Simulation summary

tetragonal SrPt₄Ga₂ (P4₂/mnm, no. 136), (001) face, 8.0 Å thick by DFT (PBEsol) -> surface energy γ 1.59 J/m²